compound, case, functional, remark, formation energy of a shear domain wall within the FK model [eV/nm], tensile-type domain boundary energy (Frenkel-Kontorova) [eV/nm], FK-model width of a tensile domain boundary [nm]
"two-layer MoSSe stack with atomic planes S, Mo, Se, Se, Mo, S from bottom to top, under interlayer sliding from AbA BcB into AbA CaC stacking", "at 2 GPa vertical pressure, sites listed from the bottom up, capitals for anions", DFT (LDA), not checked against measurements, 1.349, 2.156, 4.42